DFT results

HSE06 on r2SCAN+rVV10 geometries run on Ba-doped SrTiO3 perovskite (5 Ba replacing Sr per 8 f.u.), single quasirandom configuration, fully relaxed at zero pressure (remark: not checked against measurements) finished: ΔE_f w.r.t. 0.375 SrTiO3 + 0.625 BaTiO3 (both perovskite) = 18.8 meV per formula unit